Simulation summary

r²SCAN predicts that Au4Mn (space group I4/mmm, no. 139) has a mean Bader atomic volume of manganese of 10.8 Å3 and a mean Bader atomic volume of gold of 18.7 Å3.
r²SCAN predicts that IrO6Sr2Zr (space group I4/m, no. 87) has an unscreened Drude plasma frequency ħω_p of 1.97 eV, a minimum Drude plasma frequency over polarization directions of 1.90 eV, a lowest plasmon frequency of 0.95 eV, a transparency window width above the plasmon energy of 1.94 eV, an αs (opaque sample) of 81 % and a daylight transmission at 10 nm thickness of 94 %.
r2SCAN+U gives Ca3NiTiO6 (space group R-3c) a C11 of 205 GPa, a C12 of 80.5 GPa, a C13 of 57.2 GPa, a C33 of 299 GPa, a C44 of 65.2 GPa and a C14 of 10.8 GPa.
r²SCAN gives Al2Mg2Sr (space group I4/mmm, no. 139) a closest Al–Al contact distance of 2.59 Å, a shortest Mg–Al bond length of 2.88 Å and a shortest Sr–Al bond length of 3.51 Å.
r2SCAN + SOC gives Cd2O6PaSc (space group R3, no. 146) a SOC-induced valence-band spin splitting of 130 meV and a spin-orbit-induced spin splitting in the conduction band of 0.00 meV.
r²SCAN gives Cr3IrN (space group Pm-3m, no. 221) a C11 of 405 GPa, a C12 of 89.2 GPa and a C44 of 131 GPa.
r2SCAN+rVV10 predicts that C10H4Cl4N2O2 (space group C2/c) has an electron occupation of the 2p subshell per carbon atom of 2.4, a centroid of the occupied C 2p PDOS (E_VBM = 0) of -5.67 eV, an electron occupation of the 1s subshell per hydrogen atom of 0.6, a centroid of the occupied H 1s PDOS (E_VBM = 0) of -5.67 eV, an electron occupation of the 2p subshell per oxygen atom of 4.2 and a centroid of the occupied O 2p PDOS (E_VBM = 0) of -6.05 eV.
r²SCAN predicts that AmBa2O6Zr (space group P4/mmm, no. 123) has an electron eff. mass (ab plane) of 1.4 m_e.
r2SCAN+rVV10 gives ordered SnTe0.75S0.25 (space group R-3m, no. 166) an occupied Te 5p band center relative to the Fermi level of -3.48 eV, an electron occupation of the 3p subshell per sulfur atom of 4.6 and an occupied S 3p band center relative to the Fermi level of -3.94 eV.
r²SCAN gives In2Nb2Ti3 (space group C2/m, no. 12) a saturation magnetization of 0.049 T and a spin polarization at the Fermi level of 4 %.
r²SCAN predicts that HfTiSn (space group P-62m) has a D(EF) of 0.52 per eV per atom.
r²SCAN gives Au6Ca5Sr (space group Cmmm, no. 65) a theoretical band gap in the presence of spin-orbit coupling of 0.00 eV.
r²SCAN gives N4NbZr4 (space group I4/m, no. 87) a ⟨q_Bader⟩(Zr) of 1.78 e, a ⟨q_Bader⟩(Nb) of 0.62 e and a ⟨q_Bader⟩(N) of -1.94 e.
r2SCAN+rVV10 predicts that Fe2RbTe3 (space group Cmcm, no. 63) has a hole effective mass along [100] of 0.70 m_e, an effective hole mass along the crystallographic c axis of 0.77 m_e and a b-axis hole effective mass of 1.4 m_e.
r2SCAN+rVV10 predicts that Cl4K2Mg (space group I4/mmm, no. 139) has a mean Bader atomic volume of potassium of 21.9 Å3, a mean Bader atomic volume of magnesium of 5.3 Å3 and a mean Bader atomic volume of chlorine of 33.4 Å3.
r²SCAN gives IrMn2 (space group Pnma, no. 62) a mean Bader atomic volume of manganese of 11.1 Å3 and a mean Bader atomic volume of iridium of 20.1 Å3.